First-principles data

| compound | symmetry | case | method | remark | result |
|---|---|---|---|---|---|
| BaCdGe | P63/mmc | r2SCAN structure | LAK | its Fermi surface is small, so slight doping could change this greatly | ballistic conductance per unit area across the (0001) plane 0.0177 ×10¹⁵ S/m²; ballistic conductance per unit area across the (10-10) plane 0.0322 ×10¹⁵ S/m²; ballistic conductance per unit area across the (11-20) plane 0.0323 ×10¹⁵ S/m²; ballistic conductance per unit area across the (10-11) plane 0.0306 ×10¹⁵ S/m² |
| thallium molybdenum telluride (TlMo3Te3) | P6_3/m | structure optimized with r2SCAN | r2SCAN + spin-orbit coupling | without dispersion, so weakly bound layers or chains may lie too far apart; its Fermi surface is small, so slight doping could change this greatly | ballistic conductance per unit area across the (0001) plane 0.0860 ×10¹⁵ S/m²; ballistic conductance per unit area across the (10-10) plane 0.00688 ×10¹⁵ S/m²; ballistic conductance per unit area across the (11-20) plane 0.00699 ×10¹⁵ S/m²; ballistic conductance per unit area across the (10-11) plane 0.0755 ×10¹⁵ S/m² |
| intermetallic Zr3Rh5 | Cmcm | crystal structure from r²SCAN, cell edges b, c, a in order of increasing length | DFT (PBEsol) | - | ballistic conductance per unit area across the (111) plane 0.302 ×10¹⁵ S/m² |
| kotulskite (PdTe) | P6_3/mmc | structure optimized with r2SCAN | DFT (r2SCAN) | - | ballistic conductance per unit area across the (0001) plane 0.897 ×10¹⁵ S/m²; ballistic conductance per unit area across the (10-10) plane 0.587 ×10¹⁵ S/m²; ballistic conductance per unit area across the (11-20) plane 0.613 ×10¹⁵ S/m²; ballistic conductance per unit area across the (10-11) plane 0.665 ×10¹⁵ S/m² |
| Ca3Al2Si2 | Immm | r2SCAN structure, axes a < b < c | DFT (PBEsol) | - | ballistic conductance per unit area across the (111) plane 0.258 ×10¹⁵ S/m² |
| C15 CsBi2 | - | structure optimized with r2SCAN | r2SCAN + spin-orbit coupling | without dispersion, so weakly bound layers or chains may lie too far apart | ballistic conductance per unit area across the (001) plane 0.330 ×10¹⁵ S/m²; ballistic conductance per unit area across the (110) plane 0.334 ×10¹⁵ S/m²; ballistic conductance per unit area across the (111) plane 0.316 ×10¹⁵ S/m² |
| hafnium silicide (Hf2Si) | I4/mcm | - | LAK | not checked against measurements | ballistic conductance per unit area across the (001) plane 0.486 ×10¹⁵ S/m²; ballistic conductance per unit area across the (100) plane 0.261 ×10¹⁵ S/m²; ballistic conductance per unit area across the (110) plane 0.254 ×10¹⁵ S/m²; ballistic conductance per unit area across the (101) plane 0.429 ×10¹⁵ S/m²; ballistic conductance per unit area across the (111) plane 0.391 ×10¹⁵ S/m²; average Sharvin conductance per unit area over all plane orientations 0.354 ×10¹⁵ S/m² |
| Rb2Au3Tl | Pmma | r2SCAN structure, axes a < b < c | hybrid DFT (HSE06) | - | ballistic conductance per unit area across the (001) plane 0.0698 ×10¹⁵ S/m²; ballistic conductance per unit area across the (100) plane 0.0978 ×10¹⁵ S/m²; ballistic conductance per unit area across the (010) plane 0.0666 ×10¹⁵ S/m²; ballistic conductance per unit area across the (110) plane 0.0906 ×10¹⁵ S/m²; ballistic conductance per unit area across the (101) plane 0.0920 ×10¹⁵ S/m²; ballistic conductance per unit area across the (011) plane 0.0651 ×10¹⁵ S/m² |